At the PET-OMAD-S (machine-learned potential) level, InB4P4Sb in R3m (remark: without LO-TO splitting) shows a maximum zone-center phonon frequency (no LO-TO splitting) of 811 cm⁻¹.
At the r²SCAN level, AgSn2Se3 in Immm (+1% isotropic strain within the (001) plane) shows a density of states within about 0.2 eV of the Fermi energy of 0.344 states/eV per atom, a strain energy of 1.401 meV/atom and an average in-plane normal stress (+ tensile, − compressive) of 0.934 GPa.
According to PBEsol, Sr4Ca2SnGeSe8 in C2/m (shear strain of +2.4% between the [001] and [010] directions) (remark: doubtful) has a reciprocal of the direction-averaged inverse hole effective mass of 0.757 m₀.
According to HSE06+D3, C8H4P2 in P2_1/c (remark: doubtful) has an average electron effective mass of 1.35 m₀.